DFT results

crystal  space group  case  functional  remark  result
Li10Au3Zn4GaAl2As10(151) slab  C2  -  r2SCAN meta-GGA  may be polar  surface energy 0.52 J/m2
AgInTe2  I-42d  -  strained cells' stresses (r²SCAN+rVV10)  -  longitudinal modulus, as AMSET was given it 63 GPa
AgMg2AlTe4  I-4  -  HSE06 hybrid DFT  -  theoretical band gap 2.47 eV
ZnWN2  P63/mmc  temperature: 300  Boltzmann equation in PET-MAD, on a structure that the potential relaxed and DFT didn't  -  share of the lattice thermal conductivity that is tunnelling between modes at 300 K by the Boltzmann equation in a learned potential 0.41 %; share of the heat-carrying phonons' scattering that is by four-phonon collisions at 300 K by the Boltzmann equation in a learned potential 6.0 %; free path beyond which half of the heat is carried at 300 K by the Boltzmann equation in a learned potential 119.1 nm; lattice thermal conductivity along a at 300 K by the Boltzmann equation in a learned potential 71.38 W/(m K); lattice thermal conductivity along b at 300 K by the Boltzmann equation in a learned potential 71.38 W/(m K); lattice thermal conductivity along c at 300 K by the Boltzmann equation in a learned potential 45.21 W/(m K)
Hf2MoC3  P63/mmc  -  r2SCAN meta-GGA  -  theoretical band gap 0.00 eV
CuScS2(01-13) slab  P3m1  -  r2SCAN meta-GGA  -  surface energy 0.60 J/m2
GaSbTe  Pnma  temperature: 300  Boltzmann equation in r²SCAN  -  mean lattice thermal conductivity at 300 K by the Boltzmann equation in r2SCAN 5.15 W/(m K); lattice thermal conductivity in its worst direction at 300 K by the Boltzmann equation in r2SCAN 2.07 W/(m K); ratio of the best direction's lattice thermal conductivity to the worst's at 300 K by the Boltzmann equation in r2SCAN 4.63; mean width of the phonons, as a share of their frequency, at 300 K by the Boltzmann equation in r2SCAN 0.71 %; share of the lattice thermal conductivity that is tunnelling between modes at 300 K by the Boltzmann equation in r2SCAN 0.74 %
Zn7CoTe8  P-4m2  -  HSE06 hybrid DFT  -  theoretical band gap with spin-orbit coupling 1.86 eV